Calculated properties

HSE12s predicts that Lu8C3N (space group R-3m) has a calculated energy gap of 0.0 eV.